DFT results

* Sr2Sc2O5 [P4/mmm], [100] axis strained uniaxially by -1%: DFT-PBEsol volume per atom 14.2 Å3/atom